Computed values

According to DFT-r2SCAN, a-InGaZnO4:H_i (hydroxyl form, q = +1, O bound to Ga/Zn at 1.88/2.06 Å, next-closest O to H 1.77 Å away) (remark: a learned potential made the glass; this method's wavenumbers just missed their lab check) has a ν_O-H (harmonic) of 3237 cm^-1, an O–H bond distance of 0.992 Å and a Bader charge of the hydrogen atom of 0.62 e.